First-principles data

compound; system; functional; remark; result
amorphous oxide with a metal composition of In:Ga:Zn = 2:1:2; In atom (bonded to 5 O at 2.10 to 2.15 Å), quenched, defect-free, sample ID 3; LAK on r2SCAN geometries; "such values missed their lab check, which had only other elements; a learned potential made the glass"; ¹¹⁵In C_Q 201 MHz
CH3CH2CH adsorbate on a Sc/Si-terminated ScSi(010) slab (bulk axes c < a < b); -; RPBE//rev-vdW-DF2; the same calculation in rev-vdW-DF2 missed its lab check; reaction energy of formation from gaseous CH4 and gaseous H2 3.43 eV